Simulation summary

crystal; space group; system; method; remark; result
Ga5P3As2; No. 44; -; DFT (r2SCAN); -; "cell parameter a 3.917 Å; cell parameter along the b axis 19.58 Å; length of lattice vector c 5.530 Å"
Ag3AsO4; No. 218; titanium substituting for arsenic (TiAs), 1-in-4 replacement; hybrid DFT (HSE06); -; DOS within ~0.4 eV of EF 0.345 states/eV per atom
La4GeSb; -; (001) film, about 9 Å thick (on the ordered crystal's own axes), with Bi for the outermost Sb; DFT (PBEsol); -; DOS within ~0.2 eV of EF 1.423 states/eV per atom
MnPtF6; No. 148; (10-10) face, 4.5 Å thick film; hybrid DFT (HSE06); "not the ground state; doubtful: it includes the strain energy of another functional's geometry"; E_surf 0.51 J m-2
CaTlInPbBr6; No. 146; -; DSH; -; computed band gap 4.63 eV
Cu2ZnGeSe3Te; No. 8; -; DFT (r2SCAN); -; "cell parameter a 8.088 Å; cell parameter along the b axis 8.021 Å; length of lattice vector c 6.961 Å; mass density 5.662 g/cc; nearest-neighbor distance averaged over all atoms 2.429 Å; mean interatomic distance between zinc and its 4 nearest neighbouring atoms 2.527 Å"
MgZrO3; Pnma; -; hybrid DFT (HSE06); -; computed band gap 5.70 eV
K2PbSn2Se4; No. 12; (0 1 0) face, 6.2 Å thick film; DFT (LDA); -; IP 4.46 eV
Ta10W; C2/m; (001) surface, 18.5 Å film; r²SCAN+D3(BJ)-ATM; -; DOS within ~0.2 eV of EF 1.191 states/eV per atom
KCu4S3; No. 123; neutral potassium vacancy defect (VK), 32-atom cell, μi = μi(pure element); DFT (PBEsol); -; formation enthalpy 2.38 eV
Au2Zn2In; No. 127; (1 0 0) face, 7.8 Å thick film; DFT (PBEsol); -; E_surf 0.84 J m-2
Cu4Zn3Al2; P-3m1; -; SOGGA; doubtful: it includes the strain energy of another functional's geometry; formation energy from the elements -0.14 eV atom⁻¹
LaTaO4; No. 88; (1 0 1) face, 9.7 Å thick film; vdW-DF2; -; IP 5.75 eV
YCu2Ga2; No. 129; -; DFT (PBEsol); -; cell volume per atom 16.6 Å3/atom
perovskite CdSnO3; -; (0 0 1) face, 11.0 Å thick film; r²SCAN+rVV10; -; CBM depth below vacuum 5.60 eV
Ba6Sr8Ni; No. 148; (11-20) face, 11.3 Å thick film; DFT (PBEsol); -; work function Φ 2.44 eV
Sn2PtSe4S2; No. 12; -; rev-vdW-DF2; doubtful; electron band mass 0.32 m_0
YNi3Cu9; No. 2; platinum substituting for copper (PtCu) (next to 10 Cu, 3 Ni and 1 Y), 1-in-18 replacement; DFT (LDA); -; DOS within ~0.4 eV of EF 0.538 states/eV per atom
Ag2AuVS4; No. 121; (1 0 0) face, 11.1 Å thick film; hybrid DFT (HSE06); doubtful: it includes the strain energy of another functional's geometry; E_surf 0.12 J m-2
Ba3In2Ge4; C2/m; -; PBEsol+D3; -; DOS within ~0.2 eV of EF 0.148 states/eV per atom
LiCd2AlSe4; I-4; Ni substituting for Al, 1 in 5; hybrid DFT (HSE06); -; substitution energy E_sub 2.81 eV
Sn2TiO4; No. 135; phosphorus substituting for tin (PSn), 1-in-8 replacement; DFT (r2SCAN); -; substitution energy E_sub 0.39 eV
BaAl2Po4; No. 97; -; DFT (LDA); -; electron band mass 0.22 m_0
Y2HfN3; No. 164; (11-20) face, 10.0 Å thick film; DFT (PBEsol); -; work function Φ 2.64 eV